Computed values

compound  symmetry  functional  result
YPt2Pd  Cmmm  r2SCAN+SOC  electronic DOS in a window of about ±0.4 eV centered on the Fermi energy 0.656 states/eV per atom
Rh5Zn  P4/mmm  SevenNet-0 (machine-learned potential)  E_form -0.1 eV/atom